DFT results

Q: What does MVS give for the Y-Pt-Al compound YPt2Al (space group P63/mmc, No. 194)?
A: The DOS within ~0.2 eV of E_F is 0.500 states/eV per atom.

Q: What does r2SCAN give for a (110)-oriented surface of V-Mo-Mn compound V2MoMn (space group Fm-3m, No. 225) (8.3 Å thick film)?
A: The DOS within ~0.2 eV of E_F is 0.852 states/eV per atom.

Task: estimate the PBEsol result for the (010) surface of Sr3RuC4 (space group C2/m) (5.6 Å film).
Answer: DOS within ~0.2 eV of E_F 0.495 states/eV per atom

Task: estimate the WC result for the Ba-Au-Ga-Al compound BaAu2GaAl (space group I-4m2, No. 119).
Answer: DOS within ~0.2 eV of E_F 0.548 states/eV per atom